DFT-r2SCAN run on Mg2Ge3O8 in P63mc, (11-20) surface finished: surface energy γ = 1.2 J m⁻²
DFT-r2SCAN run on RuAs4 in P21/c finished: ρ = 6.90 g cm⁻³, energy relative to the most stable decomposition products = 23 meV/atom, E_coh per atom = 3.79 eV per atom
r²SCAN+rVV10 run on (110) Ga4SbAs3 surface in P-43m finished: surface energy γ = 0.8 J m⁻²
a learned potential, at 300 K with vibrations, on a structure that the potential relaxed and DFT didn't run on Zr4AlN2 in Cmcm finished: V(300 K) from an ML potential including phonons = 15.72 Å³ per atom